Calculated properties

Al1 Ba3 Cl1 Se4 (Pnma, no. 62) | r2SCAN+rVV10 | nearest neighbours (Al–Se): 2.34 Å | nearest neighbours (Ba–Cl): 3.12 Å
Cr1 F8 In1 Na2 (Cmmm, no. 65) | r2SCAN+U | nearest neighbours (Cr–F): 1.87 Å | nearest neighbours (In–F): 2.01 Å | nearest neighbours (Na–F): 2.22 Å
Al1 Ca5 Nb1 O25 Si5 Ti3 (P-1, no. 2) | r²SCAN | nearest neighbours (Si–O): 1.62 Å | nearest neighbours (Al–O): 1.82 Å | nearest neighbours (Ti–O): 1.86 Å | nearest neighbours (Nb–O): 1.89 Å | nearest neighbours (Ca–O): 2.25 Å
SrCd3Br8 (R-3m) | r2SCAN+rVV10 | nearest neighbours (Cd–Br): 2.79 Å | nearest neighbours (Sr–Br): 2.99 Å
Sc4IrAg3 (R-3m) | r²SCAN | nearest neighbours (Sc–Ir): 2.76 Å | nearest neighbours (Sc–Ag): 2.84 Å
Fe6 Pd1 Rh1 (Cmmm, no. 65) | r²SCAN | nearest neighbours (Fe–Rh): 2.53 Å | nearest neighbours (Fe–Fe): 2.54 Å | nearest neighbours (Fe–Pd): 2.55 Å
Hf1 Li1 Na1 Te3 (P2_1/m, no. 11) | r2SCAN+rVV10 | nearest neighbours (Li–Te): 2.67 Å | nearest neighbours (Hf–Te): 2.85 Å | nearest neighbours (Na–Te): 3.23 Å
B20 RhSi | r²SCAN | nearest neighbours (Rh–Si): 2.48 Å
O6 Pt1 Ra1 Te1 (P312, no. 149) | r²SCAN | nearest neighbours (Te–O): 1.95 Å | nearest neighbours (Pt–O): 2.02 Å | nearest neighbours (Ra–O): 2.75 Å
F6 Fr3 Mn1 (I4/mmm, no. 139) | r2SCAN+U | nearest neighbours (Mn–F): 1.87 Å | nearest neighbours (Fr–F): 2.87 Å
Tl2GeF7 (P1) | r²SCAN | nearest neighbours (Ge–F): 1.75 Å | nearest neighbours (Tl–F): 2.11 Å
Ac2 O5 Pd1 Ra1 (P4/mbm, no. 127) | r²SCAN | nearest neighbours (Pd–O): 2.02 Å | nearest neighbours (Ac–O): 2.44 Å | nearest neighbours (Ra–O): 3.02 Å
Ba1 Ca1 I1 P1 (R3m, no. 160) | r2SCAN+rVV10 | nearest neighbours (Ca–P): 2.91 Å | nearest neighbours (Ba–P): 3.13 Å | nearest neighbours (Ca–I): 3.40 Å
In2HfI2Br4 (C2/m) | r2SCAN+rVV10 | nearest neighbours (Hf–Br): 2.60 Å | nearest neighbours (Hf–I): 2.85 Å | nearest neighbours (In–Br): 3.38 Å
Al2 Ca2 Mg1 (Immm, no. 71) | r²SCAN | nearest neighbours (Al–Al): 2.75 Å | nearest neighbours (Mg–Al): 2.83 Å | nearest neighbours (Ca–Al): 3.32 Å
Fe9 Sc2 Zr1 (R-3m, no. 166) | r²SCAN | nearest neighbours (Fe–Fe): 2.44 Å | nearest neighbours (Zr–Fe): 2.86 Å | nearest neighbours (Sc–Fe): 2.87 Å
Y2PdZn (Fm-3m) | r²SCAN | nearest neighbours (Y–Pd): 3.06 Å | nearest neighbours (Y–Zn): 3.06 Å
I2 N2 Sn1 (C2/m, no. 12) | r2SCAN+rVV10 | nearest neighbours (N–N): 1.09 Å | nearest neighbours (Sn–I): 3.18 Å
V3Mo3Si2 (Pmm2) | r²SCAN | nearest neighbours (V–Mo): 2.37 Å | nearest neighbours (V–V): 2.37 Å | nearest neighbours (Mo–Mo): 2.42 Å | nearest neighbours (V–Si): 2.63 Å
Cs2 F6 K1 Mg1 (Fm-3m, no. 225) | r²SCAN | nearest neighbours (Mg–F): 1.97 Å | nearest neighbours (K–F): 2.56 Å | nearest neighbours (Cs–F): 3.22 Å
Cl8 Cu1 Li6 (I4/mmm, no. 139) | r2SCAN+U | nearest neighbours (Cu–Cl): 2.34 Å | nearest neighbours (Li–Cl): 2.52 Å
In4 Pd1 Zn1 (P4/mmm, no. 123) | r²SCAN | nearest neighbours (Pd–In): 2.77 Å | nearest neighbours (Zn–In): 2.81 Å
Fr2MgTe2 (Ibam) | r2SCAN+rVV10 | nearest neighbours (Mg–Te): 2.82 Å | nearest neighbours (Fr–Te): 3.92 Å
Cs1 Na3 O4 Ti1 (P-1, no. 2) | r²SCAN | nearest neighbours (Ti–O): 1.83 Å | nearest neighbours (Na–O): 2.25 Å | nearest neighbours (Cs–O): 2.98 Å
La3Ga2Ge3 (I4cm) | r²SCAN | nearest neighbours (Ga–Ge): 2.63 Å | nearest neighbours (La–Ge): 2.88 Å
La2Pd3Zn6 (P-62m) | r²SCAN | nearest neighbours (Zn–Zn): 2.52 Å | nearest neighbours (Pd–Zn): 2.56 Å | nearest neighbours (La–Pd): 3.13 Å
K4GeBr6 (P4/mnc) | r2SCAN+rVV10 | nearest neighbours (Ge–Br): 2.76 Å | nearest neighbours (K–Br): 3.30 Å
Cu6GaGe (Pmm2) | r²SCAN | nearest neighbours (Cu–Cu): 2.56 Å | nearest neighbours (Cu–Ga): 2.56 Å | nearest neighbours (Cu–Ge): 2.57 Å
Y6Sb2AsSe3 (C2/m) | r2SCAN+rVV10 | nearest neighbours (Y–As): 2.85 Å | nearest neighbours (Y–Se): 2.88 Å | nearest neighbours (Y–Sb): 3.00 Å
C30H48O2 (P-1, no. 2) | r2SCAN+rVV10 | nearest neighbours (C–H): 1.08 Å | nearest neighbours (C–O): 1.35 Å | nearest neighbours (C–C): 1.37 Å
Ca3 La1 Zn8 (P3m1, no. 156) | r²SCAN | nearest neighbours (Zn–Zn): 2.69 Å | nearest neighbours (Ca–Zn): 3.12 Å | nearest neighbours (La–Zn): 3.17 Å
Au6 Ga1 Si1 (P-1, no. 2) | r²SCAN | nearest neighbours (Au–Si): 2.43 Å | nearest neighbours (Au–Ga): 2.57 Å